DFT results

Within PBEsol, PbAuPr (space group P63mc) is found to have an atomic volume of 25.3 Å3/atom.